α-Al2O3 (R-3c), Ge on Al's site next to Zr on Al's site, charge -1, spin 1/2, about C3 symmetry, nucleus: O with 3 Al at 1.82 to 1.92 Å and 1 Ge at 2.00 Å, 2.0 Å from the atom with the most spin, mean of 3 alike | HSE06 hybrid DFT | ¹⁷O isotropic hyperfine coupling constant -52.2 MHz | axial component of the ¹⁷O hyperfine tensor, (A∥ − A_iso)/2 -10.8 MHz | electric quadrupole interaction constant eQV_zz/h of O-17 -1.93 MHz | EFG asymmetry parameter η 0.89 | site spin magnetisation (Voronoi-cell integration) 0.067 electrons | PAW-sphere s spin population of the atom 0.006 electrons